According to r²SCAN, a C dangling bond (backed by three C, a C on a Si site of the top layer) with added CH3 near the interface of SiO2 on the polar faces of 4H-SiC (model 4) (in the 4H-SiC, 1.1 Å away from interface 1 with SiO2, Si face (0001)) (remark: one site in one model; the site was built around H, so may be tight; a lower structure may be missing; its depth differs with its charge; not checked against measurements) has an E_B vs. free CH3 radical, positive if bound, constant charge 0 of 2.70 eV, a binding energy (positive if bound) relative to a free CH3 radical (Fermi level at the VBM of 4H-SiC) of 1.65 eV, a binding energy (positive if bound) relative to a free CH3 radical (Fermi level at mid-gap of 4H-SiC) of 2.70 eV and a binding energy (positive if bound) relative to a free CH3 radical (Fermi level at the CBM of 4H-SiC) of 2.70 eV.
At the HISS level, a Si dangling bond (backed by three N) with added CH3 near the interface of Si3N4 on the polar faces of GaN (1.0 Å into the amorphous Si3N4 from interface 2, the N face, (000-1), of GaN against Si3N4) (remark: one site in one model; the site was built around H, so may be tight; a lower structure may be missing; not checked against measurements) shows an E_B vs. free CH3 radical, positive if bound, constant charge 0 of 2.77 eV, a binding energy (bound if positive) w.r.t. the free CH3 radical, p-type limit with E_F at the VBM of GaN of -0.59 eV, a binding energy of CH3 relative to the free radical (positive = bound), Fermi energy at the GaN gap centre of 1.44 eV and a CH3 dissociation energy to the free CH3 radical, Fermi level at the conduction-band edge of GaN of 2.50 eV.